{"compound": "hafnium zirconate (HfZrO4)", "space_group": "No. 7", "system": "W at the Hf position adjacent to C at the O position (W_Hf–C_O), polar ortho. phase, Hf and Zr (001) planes stacked alternately, O site of coordination number 4, net charge -2, C1 defect symmetry", "method": "HSE06 at r2SCAN's lattice", "bond length r(C–W) in the defect centre [Å]": 1.861}
{"compound": "cubic boron nitride (BN)", "space_group": "No. 216", "system": "Cr at the B position (Cr_B), charge 0, spin 3/2, about C2v symmetry, nucleus: N with 3 B at 1.49 to 1.53 Å and 1 Cr at 1.81 Å, 1.81 Å from the atom with the most spin, mean of 2 alike", "method": "r2SCAN on HSE06 geometries", "remark": "in a test radical the isotropic part was over 25% off the all-electron value", "¹⁴N isotropic hyperfine coupling constant [MHz]": -0.73, "¹⁴N anisotropic hyperfine constant b (A∥ = a + 2b) [MHz]": 1.23}